Simulation summary

Formula; Space group; Theory; ρph(77 K) from Ziman's resistivity formula [μΩ·cm]
L12 TaRh3; -; the Boltzmann equation for a metal (r2SCAN, scaled by Ziman's formula, with PBEsol's spin-orbit correction); 1.12
MgHg; Pm-3m; the Boltzmann equation for a metal (r2SCAN, scaled by Ziman's formula, with PBEsol's spin-orbit correction); 2.24
HfAg; P4/nmm; the Boltzmann equation for a metal (r2SCAN, scaled by Ziman's formula, with PBEsol's spin-orbit correction); 3.38
Y4ThN4; I4/m; the Boltzmann equation for a metal (r2SCAN, scaled by Ziman's formula, with PBEsol's spin-orbit correction); 3.92